* cubic Au$_4$AgZr (F$\bar{4}$3m): DFT (PBEsol) atomic volume 18 Å^3/atom
* tetragonal Li$_6$S$_2$Se (I4/mmm): DFT (PBEsol) atomic volume 16 Å^3/atom
* rhombohedral PtPd$_2$Te$_6$ (R$\bar{3}$): PET-OMAD-S (machine-learned potential) bulk modulus 77 GPa
* trigonal ordered Cd$_{0.5}$Hg$_{0.25}$Zn$_{0.25}$S (P3m1): DD-RSH-CAM calculated band gap 2.1 eV
* Rb2AuCl (Cmcm), +2.4% uniaxial strain along [010], other dimensions held: PET-OMAD-S (machine-learned potential) elastic strain energy 1.404 meV/atom, applied uniaxial stress (σ > 0 for tension) 0.503 GPa
* tetragonal Mo$_2$W$_4$HfTa (P$\bar{4}$m2): DFT-LDA (remark: doubtful: it includes the strain energy of another functional's geometry) E$_{form}$ -0.1 eV atom⁻¹
* monoclinic Mg$_2$BN$_2$Br (C2/c), P = 4 GPa: r2SCAN meta-GGA longest B bond length in the first coordination shell 1.329 Å, relative volume variation -5.389 %
* monoclinic TlNaSe$_2$S (Cm): WC E$_{form}$ -0.4 eV atom⁻¹